formula  symmetry  case  theory  remark  result  observed
Li4MoO5  C2/c  -  r²SCAN+U  -  calculated minimum vertical gap between the valence and conduction bands 3.43 eV  -
spinel MnFe2O4  -  -  r²SCAN+U  -  E_f -1.83 eV per atom  formation enthalpy = -292.8 kcal/mol, or -1.814 eV/atom (spinel, 298 K, galvanic cell EMF)
Na3Zr12C8O8  R-3m  -  PBEsol  -  total magnetic moment per atom 0.00 Bohr magnetons per atom  -
Rb5AsSe4  P2_1  -  HSE06+D3  -  E_f -1.05 eV per atom  -
NaSiSe2  P-1  (001) surface  r²SCAN+rVV10  -  E_surf 0.30 J/m2  -
Mn11ScGe11O33(BO3)  P1  -  HSE06  the magnetic order is undecided  total magnetic moment per atom 0.08 Bohr magnetons per atom  -
Mo5InB5  I-4m2  -  r²SCAN  -  density 8.42 g/cc; E_hull (compound itself excluded from the hull) 14 meV atom⁻¹; cohesive energy of the solid 6.05 eV per atom; Fermi-level density of states 0.32 per eV per atom  -
Ni2SbTe  P-3m1  -  r²SCAN  -  bulk modulus B 35 GPa  -
Hf3O  P6_322  -  r²SCAN  -  E_f -1.45 eV per atom  -
TaRuTe2  P2/c  -  r²SCAN  -  density 8.75 g/cc; E_hull (compound itself excluded from the hull) 137 meV atom⁻¹; cohesive energy of the solid 4.98 eV per atom; Fermi-level density of states 0.38 per eV per atom  -
Lu2Ir3Al9  Cmcm  (110) surface  r²SCAN  -  E_surf 1.76 J/m2  -
BaSnSeS  P21/c  -  r²SCAN+rVV10  -  E_f -1.50 eV per atom  -
RuAs  Pm-3m  -  r²SCAN  -  rigidity modulus 35 GPa; Young's modulus of elasticity 99 GPa  -
MnCu2P2  P-3m1  -  r²SCAN  -  density 5.64 g/cc; E_hull (compound itself excluded from the hull) 67 meV atom⁻¹; cohesive energy of the solid 3.79 eV per atom; Fermi-level density of states 0.33 per eV per atom  -
NbSbO5  Cc  -  r²SCAN+rVV10  -  atomic volume 11.6 A^3/atom  -
HfAl4C4  P-3m1  -  r²SCAN  -  degree of elongation of the equilibrium particle shape 1; flatness of the equilibrium crystal shape 1.37; percentage area of the main crystallographic form in the equilibrium habit 60 %; mean specific surface energy of the Wulff polyhedron 1.51 J/m2; formation energy of a 5 nm nanoparticle -0.248 eV per atom; ECS sphericity 0.83  -
CdS2  Pnnm  -  r²SCAN  -  rigidity modulus 22 GPa; Young's modulus of elasticity 59 GPa  -
Co3GeSi2  P6/mmm  -  r²SCAN  -  total magnetic moment per atom 0.00 Bohr magnetons per atom  -
Na3Lu4YAg2O10  R-3m  -  r²SCANh  -  calculated minimum vertical gap between the valence and conduction bands 4.24 eV; density 7.23 g/cc; E_hull (compound itself excluded from the hull) 10 meV atom⁻¹  -
ordered Rb1.5Na0.5Mg3SnO6  C2/m  -  r²SCAN+rVV10  -  atomic volume 12.0 A^3/atom  -
brownmillerite Ca2Al2O5  -  (211) surface  r²SCAN  -  E_surf 1.60 J/m2  -
L12 YPd3  Pm-3m  (221) surface  r²SCAN  -  E_surf 1.64 J/m2  -
Sr5PbIr4O18  P1  -  HSE06  -  calculated energy band gap 1.77 eV  -
ordered AcGa0.5Al0.5O3  P4/mmm  (112) surface  r²SCAN  -  E_surf 1.48 J/m2  -
Rb2Zn3Sn2S8  C2  -  r²SCAN  -  total magnetic moment per atom 0.00 Bohr magnetons per atom  -
Ba2HfSnO6  P4/mmm  (201) surface  r²SCAN  may be polar  E_surf 1.39 J/m2  -
GeS2  I41/acd  (301) surface  r²SCAN  may be polar  E_surf 0.51 J/m2  -
PbO  I4/mmm  -  r²SCAN  -  density 7.47 g/cc; E_hull (compound itself excluded from the hull) 14 meV atom⁻¹; cohesive energy of the solid 4.04 eV per atom  PbO (litharge, tetragonal, P4/nmm): density = 9.334 g/cm³ (X-ray); PbO (phase not stated): cohesive energy = 662 kJ/mol (heats of formation)
Sc3CoGa2  P4/mmm  (103) surface  r²SCAN  -  electron work function 3.77 eV  -
Cs2CoO4  Pnma  -  r²SCAN  -  highest magnetic moment on any atom 1.55 μB; magnetic polarization J 0.00 T; energetic preference for ferromagnetism over the lowest-lying alternative ordering -6.8 meV per magnetic atom  -
Mg2TlIn5Si2As2P8  P-42_1m  -  r²SCAN  -  atomic volume 24.4 A^3/atom  -
Y2C2Te  Pnma  (110) surface  r²SCAN+rVV10  -  electron work function 3.41 eV  -